Simulation summary

[r²SCAN] Ba2ZnSe2F2 in P-4m2, at 300 K: Λ_median of heat-carrying phonons = 15 nm, median group velocity vg of the heat carriers = 1.8 km s⁻¹, thermal-conductivity-weighted median phonon lifetime = 8.8 ps
[r²SCAN] RbDyO2 in No. 166, at 600 K: Λ_median of heat-carrying phonons = 8.1 nm, median group velocity vg of the heat carriers = 2.5 km s⁻¹, thermal-conductivity-weighted median phonon lifetime = 3.5 ps